[HSE06] LuMnF7 (space group P21/m): theoretical bandgap = 4.73 eV
[r2SCAN+rVV10] Rb2VS3 (space group Cmcm): magnetic moment per atom = 0.17 Bohr magnetons per atom
[r2SCAN] Y8AuSe4S3 (space group R-3m): reflectivity (450 nm) = 32 %, reflectivity (550 nm) = 42 %, reflectivity (633 nm) = 48 %, reflectivity (650 nm) = 49 %
[r2SCAN+rVV10] ZnAl2Te4 (space group Fd-3m): ∂Eg/∂p = -13.6 meV/GPa, theoretical band gap volume deformation potential = 0.78 eV, theoretical volume deformation potential of the minimum direct band gap = 0.69 eV, bulk modulus (K) = 57.5 GPa
[r2SCAN+rVV10 shifted to the HSE06 gap] KAgMgS2 (space group P2/c): 589 nm index of refraction with vibration direction approximately normal to (100) = 2.15, n (λ = 589 nm, E at 4° to c) = 2.21, RI at 589 nm (along b) = 2.22
[r2SCAN+rVV10 shifted to the HSE06 gap] AgNbBr6 (space group R-3): long-wavelength refractive index = 2.67, electronic contribution to the dielectric constant = 7.13, n(589 nm) = 3.73, optical anisotropy Δn in the long-wavelength limit = 0.094, refractive-index anisotropy at 589 nm = 0.855, E_onset (direct absorption, α = 1/μm) = 1.90 eV
[r2SCAN+U+rVV10] RbTlVI6 (space group P312): magnitude of the I quadrupole coupling constant = 565 MHz, position of the highest-frequency peak in the iodine NQR spectrum = 151 MHz
[r2SCAN] Ni5Au (space group Cmmm): crystallographic density Dx = 11.6 g/cm³
[r2SCAN] ordered Ba0.5Sr0.5Mg5 (space group Pmmm): average net Bader charge per Ba atom = 1.05 e, average net Bader charge per Sr atom = 1.28 e, average net Bader charge per Mg atom = -0.23 e
[r2SCAN+rVV10] PbIBr (space group P3m1): CBM effective mass = 0.42 m_0
[r2SCAN] Y4PtAg3 (space group Pmm2): cell volume per atom = 24.0 Å^3/atom
[r2SCAN] MoNi2Pt9 (space group P4/mmm): density of states at the Fermi level with spin-orbit coupling = 1.01 per eV per atom
[HSE06] Cs2CuMnS4 (space group Fddd): theoretical bandgap = 0.83 eV
[r2SCAN+rVV10 shifted to the HSE06 gap] Sr2ZnHfSe5 (space group Cmc21): theoretical absorption onset relative to the band gap = 0.47 eV, E_onset (direct absorption, α = 10/μm) = 3.18 eV, 589 nm absorption coefficient due to k-conserving transitions = 1.5 per μm, ideal solar conversion efficiency of a 0.5 micron thick PV cell without phonon-assisted absorption = 19.8 %
[r2SCAN+rVV10] C16H14Cu2I2N4S2 (space group P21/c): shortest C–H bond length = 1.08 Å, shortest C–N bond length = 1.33 Å, first-neighbor distance r(C–C) = 1.38 Å, shortest C–S bond length = 1.75 Å, shortest Cu–N bond length = 1.94 Å, shortest Cu–I bond length = 2.50 Å
[r2SCAN+rVV10] Cs3As (space group P63cm): valence-band hole effective mass within the ab plane = 3.7 m_0, hole effective mass along c = 3.2 m_0